Q: What does scalar-relativistic Hartree-Fock give for the cobalt–mercury neutral-atom pair in isolation (energies in the center-of-mass system, collision at zero impact parameter, lowest state found) (remark: not checked against measurements)?
A: The distance of closest approach at 3000 eV is 0.4814 Å.

Task: estimate the r²SCAN+rVV10 result for Au2 cluster adsorbed on clean TiN(100) (before reaction with the surface) (remark: this method missed its lab check; the program warned about an electronic state).
Answer: energy of the heaped or upright form less the flat-lying form 0.81 eV

Q: What does r²SCAN on r²SCAN+rVV10 geometries give for the reaction Si-O + H2S → Si-SH + H-O of one molecule with one Si-O bond in OSG (SiCOH) with two methyl groups per three Si atoms (modeled as Si27C18O45H54) (a single typical 1.63 Å bond between the attacked Si (bound to 3 O, 1 C) and the leaving O (bound to 2 Si, bond angle 148°)) (remark: not checked against measurements; the glass is a bond-switching model)?
A: The ΔE(free molecule + empty glass → pre-reaction complex) is 0.27 eV.

Task: estimate the r²SCAN+rVV10//rev-vdW-DF2 result for an overlayer of CHC on Si-terminated C49-TiSi2(021) (a < c < b setting) (periodic surface cell of 1.36 square nanometres) (remark: not checked against measurements).
Answer: ΔEf per adsorbate at 0.7 nm^-2 vs. CH4(g) and H2(g), mean 2.95 eV and ΔEf per adsorbate at 3.7 nm^-2 vs. CH4(g) and H2(g), mean 2.98 eV

Task: estimate the LC-ωPBE-D3(BJ)/SMD//B3LYP-D4 with no outer waters result for the aqueous conversion of [Co(NH2OH)(H2O)5]²⁺ (octahedral, quartet, ligand bound by 1 O on N, protonated at amine N) to [Co(NH2OH)(H2O)5]²⁺ (octahedral, quartet, ligand bound by 1 amine N, protonated at O on N) (ligand, in any protonation state: hydroxylamine) (remark: not checked against measurements).
Answer: standard Gibbs energy change at 25 °C -6.2 kJ mol⁻¹

Q: What does r²SCAN give for V_O defect in amorphous In-Ga-Zn oxide, In/Ga/Zn = 5/1/6 (model 7 (162 atoms/cell)) (remark: a learned potential made the glass; not checked against measurements; the RPA puts such levels lower in energy; corrected for the glass's own relaxation)?
A: The +2/0 transition level depth below the conduction band edge, from the global-minimum site of each charge state is -0.60 eV.

Q: What does r²SCAN+rVV10 on rev-vdW-DF2 geometries give for an ordered monolayer of the alkyne C8H6 (R-C≡CH → RCC* + ½ H2, R = phenyl) on clean Cu(111) (remark: this kind of calculation missed its lab check)?
A: The molecular areal density of lowest energy per molecule (candidates 3.64, 4.55 and 5.21) is 4.55 molecules/nm².

Task: estimate the r²SCAN on r²SCAN+rVV10 geometries result for one HCl molecule in hydrogenated amorphous silicon-carbon alloy (a-SiC:H) with 42 at.% H (model composition Si40C44H60) (lowest-energy interstitial site of one cell, centre 2.29 Å from the nearest pristine host atom, shortest contact with the host H···C 1.70 Å) (remark: not checked against measurements; the glass is a bond-switching model; for the intact gas, which may also react with the glass).
Answer: dissolution energy (referenced to the free gas, negative if favorable) 0.16 eV